| compound | case | method | remark | IR intensity per cell with the field normal to the surface [km/mol] |
|---|---|---|---|---|
| α-cristobalite SiO2(101) with 4.9 single silanols per nm² | band of the Si-O stretch of O bonded to Mo and Si (mixed with the Mo-O stretch of O bonded to Mo and Si; one mode per cell) at the reacting site before the step O-MoOCl3* + H2S → O-MoOCl2(SH)* + HCl (earlier: MoOCl4 binds at O-H and loses Cl as HCl), 1.6 nm² cell | DFT-PBEsol | not checked against measurements | 400 |